The (110) face of PdZn5 [Amm2] (7.0 Å thick) was studied in rev-vdW-DF2 (remark: doubtful: it includes the strain energy of another functional's geometry), where its surface energy equals 0.80 J/m2.
A neutral Sc vacancy (site 1 of 4) in Y2Sc5GaN8 [C222] (32-atom cell, from the pure elements) was studied in MACE-MPA-0 (machine-learned potential), where its defect formation energy equals 6.96 eV.
Sc3Mn2IrSn2Ge [Pm] was studied in DFT (PBEsol), where its energy of formation equals -0.54 eV/atom.
Within PET-OMAD-S (machine-learned potential), SrPdSi3 [I4mm] (remark: without LO-TO splitting) is found to have a top optical phonon of 363 cm-1.